Calculated properties

We ran HSE06 on r2SCAN geometries on an In atom (bonded to 4 O; 3.15 Å from the defect) at an O vacancy (charge 0; the missing O was bonded to 2 In, 1 Ga and 1 Zn; nearest metals Ga at 1.6 Å, Zn at 1.7 Å, In at 2.5 Å, In at 3.2 Å and Ga at 3.8 Å) in amorphous InGaZnO4 with a low mass density of 5.24 g cm⁻³ (remark: such values missed their lab check, which had only other elements; a learned potential made the glass) and found that its C_Q(¹¹⁵In) is -320 MHz.